a mean-field microkinetic model on optB88-vdW//rev-vdW-DF2 (worse than guessing on published processes) run on thermally activated atomic layer deposition of Rh on rhodium (111) from Rh(hexafluoroacetylacetonato)(CO)2, O2 and CH3OH dosed in that order, doses: 10 Pa for 2 s then 100 Pa for 10 s then 100 Pa for 10 s, with 5 s purges, hfac: hexafluoroacetylacetonate (remark: this model missed its lab check; the model has no sink for the precursor's carbon, so any that stays limits growth; no growth of Rh, with solid C favoured; that may be false, as this functional puts deposition too far uphill) finished: net growth per cycle of rhodium at a deposition temperature of 100 °C = 0.00 atoms/nm²
a mean-field microkinetic model on r2SCAN+rVV10//rev-vdW-DF2 (worse than guessing on published processes) run on thermal ALD of RhSi on Si-terminated MnP-type RhSi(011) (axes b < a < c) from Rh(CH2CHCH2)(CO)2, then SiH3Cl, doses: 10 Pa for 2 s then 100 Pa for 10 s, with 5 s purges (remark: this model missed its lab check; growth from the precursor alone may be false; the model has no sink for the precursor's carbon, so any that stays limits growth; some by-products' volatility is assumed; no growth of RhSi, with solid SiC favoured; that may be false, as this functional puts deposition too far uphill; not yet steady) finished: net growth per cycle of rhodium at a deposition temperature of 100 °C = 0.00 atoms/nm², net growth per cycle of silicon at a deposition temperature of 100 °C = 0.00 atoms/nm²